When a substitutional Se dopant in diamond (C) (charge +1, spin 1/2, about Cs symmetry, nucleus: C with 4 C at 1.54 to 1.57 Å, 2.95 Å from the atom with the most spin, mean of 2 alike) is calculated with r2SCAN on HSE06 geometries (remark: in a test radical the isotropic part was over 25% off the all-electron value), the isotropic ¹³C hyperfine coupling a is 41.1 MHz and the axial ¹³C hyperfine coupling b (A∥ = a + 2b) is 1.00 MHz. We ran PBEsol on HSE06 geometries on a F substitutional on C next to a vanadium substitutional on Si in 4H-SiC in P6_3mc, #186 (4H polytype, charge +2, spin 1, on the hexagonal site of C and the quasi-cubic site of Si, about C1 symmetry, nucleus: C with 3 Si at 1.86 to 1.87 Å and 1 V at 2.03 Å, 2.03 Å from the atom with the most spin) and found that its isotropic ¹³C hyperfine coupling a is -12.9 MHz, its axial ¹³C hyperfine coupling b (A∥ = a + 2b) is -0.50 MHz and its net spin on the atom (in its Voronoi cell) is -0.001 electrons.